DFT results

SCAN predicts that the V-Fe-Bi compound VFeBi (F$\bar{4}$3m) has a volume of 16.7 Å³/atom.
GGA-PBEsol gives the Mg-Sc-Ta compound Mg$_2$ScTa (Pmm2) a volume of 20.1 Å³/atom.